* Cu$_3$GeSe$_3$S in No. 8: r2SCAN second-order elastic constant C$_{11}$ 115 GPa, second-order elastic constant C$_{12}$ 42.7 GPa, second-order elastic constant C$_{13}$ 65.9 GPa, second-order elastic constant C$_{22}$ 120 GPa, second-order elastic constant C$_{23}$ 63.0 GPa, second-order elastic constant C$_{33}$ 99.6 GPa
* HfZr$_6$Ti in No. 38: r2SCAN Hf 5d orbital occupancy per atom 3.0, occupied Hf 5d band centre relative to E$_F$ -1.61 eV, Zr 4d orbital occupancy per atom 3.1, occupied Zr 4d band centre relative to E$_F$ -1.61 eV, Ti 3d orbital occupancy per atom 2.7, occupied Ti 3d band centre relative to E$_F$ -1.25 eV
* FrRu2O8 in R-3m: r2SCAN Curie temperature 69 K, magnetic ordering temperature in the mean-field approximation 90 K, Weiss constant θ 90 K, magnon bandwidth 144 meV
* Ca2MnPtO6 in C2/m: r²SCAN+U mean Mn spin magnetic moment including the spin polarization it induces 3 Bohr magnetons
* Tl$_2$HgCl$_2$ in No. 63: HSE06 calculated direct gap E$_g$^dir 1.62 eV, calculated energy gap including spin-orbit interaction 1.18 eV, calculated direct band gap with SOC 1.35 eV
* silver(I) orthoborate in No. 155: r2SCAN calculated density 6.79 g/cc
* HgGaAlS$_4$ in No. 82: r²SCAN shifted to the HSE06 gap photon energy at which the direct absorption coefficient reaches 1 μm⁻¹ 3.06 eV, calculated offset of the absorption onset above the band gap 0.06 eV, photon energy at which the direct absorption coefficient reaches 10 μm⁻¹ 3.80 eV, direct absorption coefficient at 589 nm 0.00 per μm, theoretical maximum power conversion efficiency of a 0.5 μm thick solar cell from direct absorption 3.9 %
* Cs$_2$Rb$_3$InI$_6$ in No. 12: r²SCAN+rVV10 Bader volume averaged over Cs sites 41.2 Å³, Bader volume averaged over Rb sites 31.0 Å³, Bader volume averaged over In sites 35.8 Å³, Bader volume averaged over I sites 62.1 Å³